Computed values

LAK ΔSCF on r2SCAN geometries predicts that an O atom (neighbours Ga at 1.81 Å (which has 4 O), Zn at 1.88 Å (4 O), In at 2.15 Å (5 O); 3.6 Å from the defect) at an O vacancy (charge 0; the missing O was bonded to 2 In and 1 Ga; nearest metals In at 1.7 Å, Ga at 1.8 Å, In at 2.6 Å, Zn at 3.7 Å and Ga at 3.8 Å) in amorphous indium gallium zinc oxide with an atomic ratio of In:Ga:Zn = 10:1:1 (remark: not checked against measurements; a learned potential made the glass) has an O 1s core-level binding energy shift relative to the O average in the defect-free film of 0.33 eV.
DFT-PBEsol predicts that Ag diffusion along the Σ11 (113)[1-10] symmetric tilt grain boundary in fcc Cu (remark: the same calculation in r2SCAN missed its lab check) has a segregation energy relative to the most stable site in bulk Cu (negative = favourable) of -0.24 eV.
HSE06//r2SCAN+rVV10 predicts that a rearranged form of amorphous SiO2 with free OH, after adsorbing 1.4 HF per nm² (1.45 nm² cell) (remark: a rebuilt layer, which a real surface needn't reach; one patch of a glass that a learned potential made) has a shift of the vacuum level from the unmodified surface, relative to the potential deep in the slab of 0.07 eV.
r2SCAN+rVV10 gives the band of the rock of CH2 bonded to two C (the lower in wavenumber of 2 such; 2 modes per cell) at the reacting site after the step Ru(EtCp)2 → C14H17Ru* + H* (Ru(EtCp)2 dissociates at a C-H bond of an ethyl's CH3) on bare (111)-oriented Ir (cell area 1.0 nm²) (remark: not checked against measurements; the product may have lower forms) an absolute IR intensity A per cell (E-field perpendicular to the surface) of 7.5 km/mol.
DFT-HSE06 predicts that Li on Al's site in α-Al2O3 (R-3c) (charge -1, spin 1/2, about C1 symmetry, nucleus: O with 3 Al at 1.87 to 2.01 Å, with the most spin) has a ¹⁷O isotropic hyperfine coupling constant of -51.9 MHz, an axial component of the ¹⁷O hyperfine tensor, (A∥ − A_iso)/2 of -121 MHz, an e²qQ/h for ¹⁷O of -12.9 MHz, an asymmetry parameter η of 0.21, a Voronoi spin population of the atom of 0.776 electrons and an atomic s spin population ρ_s (PAW sphere) of 0.012 electrons.
r2SCAN+rVV10 predicts that the removal of one surface atom as Zr(g) on initially bare ZrN(100), after adsorbing 14.3 O per nm² (0.84 nm² cell) (remark: not checked against measurements; a rebuilt layer, which a real surface needn't reach; an upper bound; the slab may be too thin) has an energy required for removal at the least strongly held site found, any ligands being taken from the surface of 12.30 eV.
r2SCAN+rVV10 predicts that anatase TiO2 (101) (bulk I41/amd, free-standing slab, 6 cation layers) (Ta,N co-doped 2×1 cell, 1 Ta on Ti and 1 N on O per 39 Å² cell, bare, dopants in the outermost cation layer) (remark: not checked against measurements) has a mean effective coordination number (ECoN) of Ta of 5.8, a ⟨d_bond⟩ of Ta of 1.987 Å, a mean net atomic charge of Ta from Bader analysis of 2.87 e, an average number of cation neighbors of N of 3, a ⟨d_bond⟩ of N of 1.920 Å and a mean net atomic charge of N from Bader analysis of -1.38 e.
ωB97M-V//ωB97X-D3(BJ) predicts that the gas-phase dissociation NbF5(OMe2)⁻ → NbF4(OMe2) + F⁻ (remark: not checked against measurements) has a dissociation energy (T = 0 K) of 3.50 eV.
r2SCAN+rVV10 gives one Xe atom in amorphous SiBCN with 8% H (modelled as Si28B24N54C8H10) (at one cell's lowest site, centred 3 Å from the nearest atom of the undisturbed glass, closest contact Xe to H 3.03 Å) (remark: not checked against measurements; the glass is a bond-switching model) an E_sol (vs. free gas, < 0 if bound) of -0.23 eV and a ZPE term in the dissolution energy of 0.01 eV.
optB88-vdW on rev-vdW-DF2 geometries predicts that an ordered monolayer of the thiol C12H26S (R-SH → RS* + ½ H2, R = dodecyl) on Co(0001) (clean surface) (remark: not checked against measurements; a small difference, which magnifies errors) has a differential reaction energy per molecule from 3.81 to 4.76 molecules/nm² (negative = favorable) of -3.1 eV and a differential reaction energy per molecule from 4.76 to 5.44 molecules/nm² (negative = favorable) of -3.3 eV.
RPBE//r2SCAN+rVV10 predicts that the reaction O-H* + ZnEt2 → O-ZnEt* + C2H6 (first ligand exchange) on GaN(0001):OH/H2O (3:1 over the surface Ga atoms) (1.05 nm² surface cell) (remark: r2SCAN+rVV10 missed its lab check on barriers; a higher saddle may lie on the way; other bonds change too; the polar slab has an unscreened field; the saddle covers only a later part of the step) has an activation barrier from the start of the path of 0.01 eV, a transition-state energy relative to the separated reactants of -1.27 eV and an overall energy barrier including desorption (largest rise from any state to a later one) of 0.74 eV.
harmonic transition-state theory on rev-vdW-DF2 predicts that the reaction CH2C(CH)NH* → CH2C(CH)N* + H* on Al/Cu-terminated θ-CuAl2(101) (remark: this method missed its lab check on barriers) has a log10 k_b (s⁻¹ per site, unit coverages) at 300 °C of 0.3.
DFT-PBEsol predicts that a single Bi atom adsorbed on graphene (remark: the same calculation in r2SCAN+rVV10 missed its lab check on metal adatoms) has an E_b of the adatom relative to the free atom (negative = bound) of -0.041 eV.
ωB97M-V/SMD//B3LYP-D4 predicts that the intermediate in the aqueous cleavage of the Si-O bond of Si(OH)F2-OSiH3 (a cluster model of SiO2) by OH⁻ (1 further explicit water, etchant at 1 mol/L, associative path; at this point: adduct) has a Si(central)–O(leaving) Wiberg index of 0.66, an IAO net charge q(Si) of the central atom of 1.95 e and an IAO-derived partial atomic charge on the O being displaced of -1.03 e.
ωB97M-V//ωB97X-D3(BJ) gives gaseous VH(NHMe)2 (name: hydridobis(methylamido)vanadium) (remark: not checked against measurements) an adiabatic electron affinity EA_ad of 0.72 eV.
HISS + transition-state theory with r2SCAN prefactors predicts that an interstitial O2 in amorphous InGaZnO_x (In:Ga:Zn = 1:3:6) (mean over near-void sites) (remark: a learned potential made the glass; not checked against measurements; only 4 of 8 sites gave a value; it may sooner change its charge at most sites; a lower hop is often missed; one hop doesn't show how mobile it is) has a log₁₀(k/s⁻¹) of the lowest-barrier O2 migration hop at 100 °C, q = 0 of -15.7, a log₁₀(k/s⁻¹) of the lowest-barrier O2 migration hop at 250 °C, q = 0 of -8.0 and a log₁₀(k/s⁻¹) of the lowest-barrier O2 migration hop at 400 °C, q = 0 of -3.7.
r2SCAN+rVV10 predicts that tetragonal SrTiO3(001) with a SrO top layer, initially bare, after 0.8 HCl per nm² are adsorbed (1.21 nm² surface cell) has a shift of the vacuum level from the unmodified surface, relative to the potential deep in the slab of 1.10 eV.
PBEsol ΔSCF on r2SCAN+rVV10 geometries gives an O atom (bonded to 2 Si of the surface) of adsorbed atomic O on clean Si0.5Ge0.5(100)-p(2×2) with buckled dimers (adsorption density 0.82 nm⁻²) (remark: one random arrangement of the alloy; a bond of the surface opens) an O 1s core-level binding energy (CLBE, from the surface's pre-adsorption vacuum level, aligned to one measured peak) of 536.09 eV.
DFT-HSE06 gives the point defect Cd(Zn) in ordered Mg0.5Zn0.5O (Pmc21) (ordered phase of the alloy) a sole stable charge state of 0.00 e.
DFT (LDA) gives Ca-doped wurtzite ZnO with Ca on 25% of cation sites ((0001) layer biaxially strained by +2%, one Zn36Ca12O48 quasirandom cell, no configurational averaging) (remark: not checked against measurements) a clamped static relative permittivity perpendicular to the c axis of 8.95 and a static k value along c at fixed strain of 11.43.
r2SCAN+rVV10 predicts that non-polar orthorhombic (Pbcn) Hf0.5Zr0.5O2 with Ti on 12.5% of the cation sites (clamped to the polar phase's (001) plane at -2% biaxial strain, in its own lowest orientation, one quasi-random Hf14Zr14Ti4O64 cell) (remark: not checked against measurements) has a ΔE relative to the polar Pca2_1 film of 6.3 meV per formula unit.
HISS predicts that gallium on the aluminum site near the interface of a-Al2O3 on a-InGaZn4O7 (5.1 Å into the amorphous Al2O3 from interface 2, at a site bonded to 5 O, Fermi level at the VBM of amorphous InGaZn4O7, against α-Ga and fcc Al) (remark: one site in one model; a hybrid's energy for a metal is a doubtful reference; not checked against measurements) has a formation energy of the defect with charge q = 0 of 3.08 eV.
DFT-r2SCAN predicts that an O atom (bonded to 1 In, 1 Ga and 2 Zn; 2.81 Å from the defect) at an O vacancy holding one H (charge +1; as H on metal; the missing O was bonded to 1 Ga and 2 Zn; nearest metals Ga at 1.8 Å, Zn at 2.1 Å, Zn at 2.8 Å, Zn at 3.2 Å and Zn at 3.3 Å) in amorphous indium gallium zinc oxide with an atomic ratio of In:Ga:Zn = 1:1:4 (remark: not checked against measurements; a learned potential made the glass; without the cell's charged background, about 0.2 eV higher per unit of positive charge; with the core hole its sign may differ) has an initial-state contribution to the O 1s binding energy shift from the average over O atoms in the defect-free film of 0.55 eV and an initial-state contribution to the O 1s binding energy shift, referenced to the same atom with no defect present of 0.15 eV.
LAK on r2SCAN geometries gives a Ga atom (bonded to 4 O; 3.87 Å from the defect) at an O vacancy with one H 2.1 Å away (charge -1; as H on metal; the missing O was bonded to 1 Ga and 2 Zn; the metals nearest to the vacant site are Zn at 1.4 Å, Ga at 1.6 Å, Zn at 2.8 Å, Zn at 3.4 Å and Zn at 3.6 Å) in amorphous-phase InGaZnO4 (remark: such values missed their lab check; a learned potential made the glass; metals trap two of the electrons, and in HSE06 such forms are almost never as stable as charge +1) a gallium-71 quadrupolar coupling C_Q of -12.3 MHz.